According to HSE06, a near-interfacial H_i defect in a heterostructure of HfO2/SiO2 on Si0.75Ge0.25(001) epitaxially strained to Si (1.6 Å into the amorphous SiO2 from interface 1, the upper (001) face of Si0.75Ge0.25 against SiO2, bonded to 1 O at charge +1, bonded to 1 Si at charge -1) (remark: one site in one model) has a net spin magnetic moment in charge state -1 of 0.00 Bohr magnetons, a distance from the H atom to its nearest bonded neighbor, Si, in the -1 charge state of 1.464 Å and an IAO charge of the H atom, charge state -1 of -0.18 e.
At the scalar-relativistic Hartree-Fock level, the isolated neutral K–Pb diatomic system (energies in the center-of-mass system, collision at zero impact parameter, lowest state found) (remark: not checked against measurements; lacks spin-orbit coupling, which matters here) shows a minimum interatomic separation R_min in a collision at 1 eV of 2.479 Å, a minimum interatomic separation R_min in a collision at 3 eV of 2.249 Å, a minimum interatomic separation R_min in a collision at 10 eV of 1.879 Å, a minimum interatomic separation R_min in a collision at 30 eV of 1.530 Å and a minimum interatomic separation R_min in a collision at 100 eV of 1.179 Å.
At the r2SCAN+rVV10 level, the reaction [C6H5N]H* + Hf(NMe2)4 → [C6H5N]Hf(NMe2)3* + HNMe2 (Hf(NMe2)4 = tetrakis(dimethylamido)hafnium) at a full inhibitor layer of aniline (bound by aniline → C6H6N* + ½ H2; 4.5 per nm²), less one molecule per cell, on clean TiN(100) surface (surface cell area 1.78 nm²) (remark: not checked against measurements; from a constrained structure, not a true saddle) shows an apparent barrier (transition state vs. separated reactants) of 0.68 eV and an activation barrier relative to the adsorbed state of 1.38 eV.
At the ωB97M-V without VV10//ωB97X-D3(BJ) level, gaseous WCp(CO)2(NO) (name: dicarbonyl(cyclopentadienyl)(nitrosyl)tungsten) (remark: not checked against measurements) shows a mean electronic polarisability at zero frequency of 20.7 Å³.
According to RPBE//rev-vdW-DF2, H2* on Ni/Si-terminated NiSi(111) precovered with 5.2 H*/nm² (supercell area of 1.16 nm²) (remark: the same calculation in rev-vdW-DF2 missed its lab check on clean surfaces; the search may have missed a lower arrangement of the layer) has an adsorption energy (negative values indicate binding) of 0.13 eV.
According to ωB97M-V//ωB97X-D3(BJ), the gas-phase dissociative ionization e⁻ + SiH(OEt) → SiH⁺ + OEt + 2 e⁻ (remark: not checked against measurements; a structure keeps a stray imaginary mode) has a thermochemical threshold at 0 K of 12.38 eV.
At the r2SCAN+rVV10 level, a stack of MoS2, WS2 and MoS2 (bottom to top) in AbA BcB AbA stacking (sites lettered from the bottom, anions in capitals, strained to a common lattice) (remark: not checked against measurements) shows an E_VBM(Γ) − E_vac (top side) of -5.444 eV, a VBM weight on layer 1 from the bottom of 17 %, a VBM weight on layer 2 from the bottom of 66 %, a VBM weight on layer 3 from the bottom of 17 %, a CBM energy at the K point referenced to the top-surface vacuum level of -4.387 eV and a fraction of the CBM state localized on layer 1 from the bottom of 50 %.
According to ωB97M-V without VV10//ωB97X-D3(BJ), gaseous PbOCl (name: chlorooxolead) (remark: not checked against measurements) has a mean electronic polarisability at zero frequency of 8.83 Å³.
According to ωB97M-V//ωB97X-D3(BJ), the gas-phase oxidative addition Ir(MeCp) + H2O → IrH(MeCp)(OH) (remark: this method missed its lab check on activation energies; strong spin-orbit coupling is left out) has a 298 K activation enthalpy for the singlet channel measured from the separated-reactant asymptote of -52.3 kJ/mol.
According to r2SCAN + a Boltzmann size-effect model, ordered PtCd0.5Zn0.5 (space group P4/mmm, tetragonal) ((110) surface orientation, in-plane transport direction orthogonal to [1-10], no grain boundaries, purely diffuse surface scattering) (remark: not checked against measurements; its bulk resistivity comes from a calculation that missed its lab check) has an electrical resistivity at T = 295 K for a square cross-section interconnect line with 5 nm width of 22.5 uOhm cm, an electrical resistivity at T = 295 K for a square cross-section interconnect line with 10 nm width of 12.6 uOhm cm and an electrical resistivity at T = 295 K for a square cross-section interconnect line with 20 nm width of 7.57 uOhm cm.
According to r2SCAN, (111) cleavage through a layer of substitutional Be on Rh sites in Rh (space group Fm-3m, cubic) (1 Be per 4 primitive in-plane unit cells (planar density 4.0 × 10¹⁴ cm⁻²), electrically neutral cell, fracture plane between layers initially 2.19 Å apart) (remark: this method missed its lab check) has a change in relaxed cleavage energy per beryllium atom (energy of segregation from the crystal to the cleaved surface, negative means embrittlement) of -0.08 eV and a relative change in relaxed W_sep vs. the pure crystal of -1.1 %.
According to rev-vdW-DF2, the reaction CH* → C* + H* on Si-terminated HfSi(210) (axes b < c < a) (remark: this method missed its lab check) has an intrinsic activation energy of the surface step, from the adsorbed reactant of 1.69 eV.